DFT results

## aniline inhibitor adsorbed on uncovered Co(0001), adsorbed as the whole molecule, 1.19 per square nanometre
rev-vdW-DF2 results
shortest bond from adsorbate C to surface Co: 2.02 Å